| formula | case | theory | remark | initial-state O 1s core-level shift (CLS) from the mean O binding energy in the defect-free film [eV] | initial-state O 1s core-level shift (CLS) from the same atom's binding energy in the pristine structure [eV] |
|---|---|---|---|---|---|
| amorphous 2:3:1 indium-gallium-zinc oxide | O atom (bonded to 3 Ga; 3.62 Å from the defect) at an O vacancy holding one H (charge +1; as H on metal; the missing O was bonded to 1 In, 2 Ga and 1 Zn; nearest metals Ga at 2.0 Å, Zn at 2.1 Å, In at 2.3 Å, Ga at 2.4 Å and Ga at 3.4 Å) | r2SCAN meta-GGA | not checked against measurements; a learned potential made the glass; includes a lasting rearrangement of the glass; without the cell's charged background, about 0.2 eV higher per unit of positive charge; with the core hole its sign may differ | 0.19 | 0.20 |